Computed values

crystal  space group  method  remark  mixing energy relative to Rb2PdS2 and Rb2PdSe2 in the Immm structure [meV/atom]
Rb4Pd2SeS3  Cm  r2SCAN+D3(BJ)  doubtful: it includes the strain energy of another functional's geometry  4.174